DFT results

DFT (PBEsol) run on Co3Ni7 (space group C2/m) finished: DOS within ~0.4 eV of EF = 1.261 states/eV per atom, spin polarisation in the vicinity of the Fermi level = -69.87 %, largest local spin magnetic moment μ_spin = 1.750 μ_B
HSE06 hybrid DFT run on intermetallic Hf6Zr2Mn (space group P-62m, hexagonal), neutral antisite hafnium on the zirconium sublattice (HfZr), 27-atom host supercell finished: DOS within ~0.4 eV of EF = 0.889 states/eV per atom
vdW-DF2 run on lanthanum yttrium sulfide La3Y5S8 (space group R-3m, rhombohedral), neutral hydrogen interstitial (H_i), 32-atom host supercell finished: DOS within ~0.4 eV of EF = 0.494 states/eV per atom
DFT-LDA run on Mg2PdH4 (space group I4/mmm) finished: DOS within ~0.4 eV of EF = 0.103 states/eV per atom
rev-vdW-DF2 run on Sb7As (space group Fmm2, orthorhombic) (remark: doubtful) finished: DOS within ~0.4 eV of EF = 0.202 states/eV per atom
rSCAN run on intermetallic V6IrAl (space group Pm-3, cubic) finished: DOS within ~0.4 eV of EF = 0.893 states/eV per atom
OFR2 run on strontium lanthanum silicide SrLaSi3 (space group Cmcm, orthorhombic), neutral silicon self-interstitial (Si_i), 30-atom host supercell finished: DOS within ~0.4 eV of EF = 0.511 states/eV per atom
HSE06 hybrid DFT run on molybdenum tantalum sulfide MoTaS4 (space group P-6m2, hexagonal), substitutional antimony on the sulfur site (SbS) (next to 3 Mo), 1 out of 16 finished: DOS within ~0.4 eV of EF = 0.403 states/eV per atom
r2SCAN+SOC run on δ-tungsten mononitride (space group P-6m2, hexagonal), substitutional rhenium on the tungsten site (ReW), 1 out of 18 finished: DOS within ~0.4 eV of EF = 0.409 states/eV per atom
HISS run on intermetallic Pd5Au2Cu (space group I4/mmm, tetragonal), neutral vacant copper site (VCu), 32-atom host supercell finished: DOS within ~0.4 eV of EF = 0.508 states/eV per atom
TM run on lutetium copper arsenide LuCuAs2 (space group P4/nmm, tetragonal) finished: DOS within ~0.4 eV of EF = 0.238 states/eV per atom
DFT (PBEsol) run on tungsten ruthenium silicide WRu5Si4 (space group P4/mmm, tetragonal), substitutional palladium on the ruthenium site (PdRu) (8-fold site), 20% Pd-doped (remark: doubtful) finished: DOS within ~0.4 eV of EF = 0.378 states/eV per atom
r2SCAN meta-GGA run on SrCa2YPd (space group P2/m), Ni substituting for Pd, 1 in 6 finished: DOS within ~0.4 eV of EF = 0.838 states/eV per atom
r2SCAN+SOC run on intermetallic SrMgAu2Ga2 (space group P-3m1, trigonal), substitutional tin on the magnesium site (SnMg), 1 out of 9 finished: DOS within ~0.4 eV of EF = 0.356 states/eV per atom
HSEsol run on Y2Cu3Zn4Al (space group P-4m2), Si substituting for Al, 1 in 4 finished: DOS within ~0.4 eV of EF = 0.420 states/eV per atom
HLE17 run on intermetallic MoCr4Ir (space group F-43m, cubic), neutral antisite molybdenum on the iridium sublattice (MoIr), 24-atom host supercell finished: DOS within ~0.4 eV of EF = 1.235 states/eV per atom